Computed values

* titanium tribromide, 2D form, -0.75% biaxial strain in its plane: DFT-PBEsol work function 4.88 eV
* ordered Ta0.5Nb0.5SSe, 2D form: DFT-r2SCAN work function 5.04 eV
* ordered ReS0.5Se1.5, 2D form: DFT-PBE (remark: doubtful) work function 4.17 eV
* Ti3Se5S, 2D form, +1.5% biaxial strain in its plane: DFT-r2SCAN work function 5.47 eV
* WS2, sheet: DFT-r2SCAN work function 5.86 eV
* vanadium disulfide, 2D form: DFT-PBEsol (remark: doubtful: a missing or small moment may come from starting with too little spin, or none) work function 5.50 eV
* HfTaS2Te2, sheet, +1% biaxial strain in its plane: r2SCAN+rVV10 work function 4.70 eV
* HfSnS2Se2, sheet, +0.8% biaxial strain in its plane: DFT-PBEsol work function 6.16 eV